Simulation summary

compound	space group	system	method	computed band gap [eV]
tetragonal Ca$_4$BiS$_2$Br	I4/mmm	-	revM06	3.35
tetragonal Co$_4$SiGe	P4/mmm	-	HSE06	0.00
tetragonal GeSi$_5$	I-4m2	-	GW (G0W0 from HSE06)	1.23
monoclinic Ag$_2$Al$_2$STe$_3$	C2	at 1.5 gigapascals	PBEsol	1.19